Within hybrid DFT (HSE06), a Li-for-Ag substitution (next to 2 Ag and 10 Pt) in Pt5Ag3 [Cmmm, orthorhombic] (8.33% Li) is found to have a density of states within about 0.4 eV of the Fermi energy of 0.576 states/eV per atom.
A film with its surfaces parallel to the (111) planes of molybdenum dioxide (about 8 Å thick) was studied in DFT-LDA (remark: doubtful), where its net spin moment equals 0.21 μB/atom.
ordered CuAlSTe0.5Se0.5 [Pm, monoclinic] was studied in PET-MAD-S 1.6 (machine-learned potential), where its bulk modulus B_0 equals 65 GPa.
Within DFT (r2SCAN), a Se-for-N substitution (next to 1 N) in BaWN3 [C2/m, monoclinic] (1 in 18) is found to have a substitution energy of 0.74 eV.